First-principles data

1. hexagonal Ga2CuSiN4 in P-6m2, #187, neutral silicon vacancy, 32-atom host supercell, chemical potentials taken from the elemental phases: PBE+D3 (remark: doubtful: it includes the strain energy of another functional's geometry) formation energy E_f 8.2 eV
2. triclinic Si2GeN4 in P1, #1, neutral nitrogen vacancy (site 9 of 16), 28-atom host supercell, chemical potentials taken from the elemental phases: PBEsol formation energy E_f 4.2 eV
3. trigonal AlGa5N6 in P31m, #157, neutral nitrogen vacancy (site 1 of 3), 36-atom host supercell, chemical potentials taken from the elemental phases: PBE+D3(BJ) (remark: doubtful: it includes the strain energy of another functional's geometry) formation energy E_f 4.1 eV
4. GaAlNP in P3m1, neutral Ga-on-P antisite (next to 3 Al and 1 Ga), under +0.8% of biaxial strain in the (0001) plane, 32-atom cell, from the pure elements: MACE-MPA-0 (machine-learned potential) formation energy E_f 2.5 eV
5. rhombohedral SnZnPAs in R3m, #160, neutral zinc antisite on the phosphorus site, 28-atom host supercell, chemical potentials taken from the elemental phases: SevenNet-l3i5 (machine-learned potential) formation energy E_f 0.8 eV
6. ScSbSeTe2, neutral Se-on-Sb antisite in a sheet, 35-atom cell, from the pure elements: r2SCAN formation energy E_f 1.7 eV
7. Ga2AlSb3 in P3m1, neutral Ga-on-Sb antisite (site 1 of 6), 36-atom cell, from the pure elements: PET-OMat-S (machine-learned potential) formation energy E_f 1.0 eV
8. TaSn2S3Se3, neutral Sn vacancy (next to 2 S and 4 Se) in a sheet, 27-atom cell, from the pure elements: PET-OMat-S (machine-learned potential) formation energy E_f 2.1 eV
9. tetragonal VTa3O10 in P-4, #81, neutral tantalum vacancy (6-fold site), 28-atom host supercell, chemical potentials taken from the elemental phases: PBEsol formation energy E_f 18.1 eV
10. cubic AgLi3 in Fm-3m, #225, neutral hydrogen interstitial, supercell size: 32 atoms, chemical potential limit: Ag-rich: optB86b-vdW (remark: doubtful: it includes the strain energy of another functional's geometry) formation energy E_f -0.2 eV
11. orthorhombic AlGa5As6 in C222, #21, neutral arsenic vacancy (next to 4 Ga), 24-atom host supercell, chemical potentials taken from the elemental phases: MACE-MPA-0+D3(BJ) (machine-learned potential) formation energy E_f 2.8 eV
12. monoclinic ordered Ge1.5Si1.5N4 in Pm, #6, neutral silicon vacancy (site 2 of 3), 28-atom host supercell, chemical potentials taken from the elemental phases: r2SCAN (remark: doubtful: it includes the strain energy of another functional's geometry) formation energy E_f 11.6 eV
13. tetragonal Zn6VTi in P4/mmm, #123, neutral zinc vacancy (next to 2 Ti, 2 V and 8 Zn), 32-atom host supercell, chemical potentials taken from the elemental phases: MACE-MPA-0 (machine-learned potential) formation energy E_f 1.7 eV
14. orthorhombic ordered In0.75Al0.25As in Pmm2, #25, neutral arsenic vacancy (next to 1 Al and 3 In), 32-atom host supercell, chemical potentials taken from the elemental phases: LDA (remark: doubtful: it includes the strain energy of another functional's geometry) formation energy E_f 3.2 eV
15. monoclinic ordered Cd0.5Zn0.5PS3 in C2, #5, neutral phosphorus antisite on the sulfur site (site 2 of 3), 30-atom host supercell, chemical potentials taken from the elemental phases: MACE-MPA-0+D3(BJ) (machine-learned potential) formation energy E_f 1.8 eV
16. trigonal Al5Cu2Ni2Pt in P3m1, #156, neutral aluminum vacancy (next to 6 Al, 1 Cu and 4 Ni), 30-atom host supercell, chemical potentials taken from the elemental phases: MACE-MPA-0 (machine-learned potential) formation energy E_f 2.2 eV
17. monoclinic GeSi2C3 in Cm, #8, neutral silicon vacancy (site 3 of 4), 36-atom host supercell, chemical potentials taken from the elemental phases: rSCAN (remark: doubtful: it includes the strain energy of another functional's geometry) formation energy E_f 1.4 eV
18. hexagonal ordered W0.5Mo0.5SSe in P-6m2, #187, neutral molybdenum antisite on the sulfur site, 24-atom host supercell, chemical potentials taken from the elemental phases: rev-vdW-DF2 formation energy E_f 5.4 eV
19. GeBiSbSe4 in R3m, neutral Se vacancy (next to 3 Sb), 28-atom cell, from the pure elements: LDA (remark: doubtful: it includes the strain energy of another functional's geometry) formation energy E_f 1.8 eV
20. trigonal ordered W0.5Mo0.5S1.5Te0.5 in P3m1, #156, neutral sulfur vacancy (site 5 of 6), 36-atom host supercell, chemical potentials taken from the elemental phases: PBE+D3(BJ) formation energy E_f 3.5 eV
21. trigonal ordered GaTe0.75Se0.25 in P3m1, #156, neutral tellurium antisite on the selenium site, 32-atom host supercell, chemical potentials taken from the elemental phases: vdW-DF (remark: doubtful: it includes the strain energy of another functional's geometry) formation energy E_f 0.6 eV
22. orthorhombic InAlAsBi in Pmm2, #25, neutral bismuth antisite on the aluminum site, 32-atom host supercell, chemical potentials taken from the elemental phases: vdW-DF-cx (remark: doubtful: it includes the strain energy of another functional's geometry) formation energy E_f 1.4 eV
23. tetragonal Cs2SbCl6 in I41/amd, #141, neutral cesium vacancy, 36-atom host supercell, chemical potentials taken from the elemental phases: PBEsol formation energy E_f 4.0 eV
24. orthorhombic ordered Ge0.5Si0.5O2 in C2221, #20, neutral oxygen vacancy (site 1 of 2), 24-atom host supercell, chemical potentials taken from the elemental phases: PBEsol formation energy E_f 4.0 eV